Simulation summary

1. AgCuAl2Te4 [I-4], interstitial Te: r²SCAN+rVV10 with HSE06 band edges (remark: further charges may be stable) transition level ε(+/0) measured from the VBM 0.33 eV, transition level ε(+/0) measured down from the CBM 1.79 eV, transition level ε(0/2−) measured from the VBM 1.94 eV, transition level ε(0/2−) measured down from the CBM 0.19 eV